Simulation summary

formula & space group & case & functional & remark & ionization energy [eV] \\
\hline
CaThBr6 & Pmma & sheet, 1 layer & r²SCAN+rVV10 & doubtful: a label or description may not fit the structure that was computed & 6.78 \\
monoclinic Cs$_2$PbSbH(010) & P2$_1$/m & slab thickness = 13.9 Å & r2SCAN meta-GGA & - & 2.66 \\
ordered GaTe$_{0.5}$S$_{0.5}$ & - & freestanding sheet & r²SCAN+SOC & - & 5.63 \\
Na$_3$Ba$_3$AsSb$_2$ & - & (10-10)-oriented film, thickness ≈ 7 Å, indices referred to the ordered cell, Ca substituted for the outermost Ba & HSE12 & - & 3.90 \\